monoclinic hafnium oxide, Sn-In pair (Sn_Hf–In_Hf), charge 0, spin 1/2, about C1 symmetry, nucleus: Hf with 7 O at 2.04 to 2.22 Å, 2.22 Å from the atom with the most spin; hybrid DFT (HSE06) (remark: a lower, rearranged state exists; the isotropic part lacks core polarization); principal ¹⁷⁷Hf hyperfine value (smallest in size) -14.0 MHz; principal ¹⁷⁷Hf hyperfine value (middle in size) -14.9 MHz; principal ¹⁷⁷Hf hyperfine value (largest in size) -16.6 MHz